DFT results

[GGA-PBEsol] monoclinic InAl3NAs3 [Cm, monoclinic]: formation energy = -0.5 eV/atom
[GGA-PBE] trigonal calcium disilicide [P-3m1, trigonal], on the lattice of BaSi2 (remark: doubtful: differences from other cells or methods may come from unequal k-meshes, smearings or other settings): lowest optical phonon at the zone centre (negative if imaginary) = 111.0 cm⁻¹
[MACE-MPA-0 (machine-learned potential)] trigonal In4YB3N8 [P3m1, trigonal] (remark: without LO-TO splitting): highest zone-center phonon = 1076 cm-1
[GGA-PBEsol] monoclinic ordered SrGa1.5Al2.5 [P2, monoclinic]: formation energy = -0.3 eV/atom